Calculated properties

Sn₃Ti₂Zr₃ (P6₃/mcm, no. 193); r²SCAN; L* value: 78; a* coordinate in CIELAB color space: 3; yellowness (b*): 6; CIELAB chroma C*: 7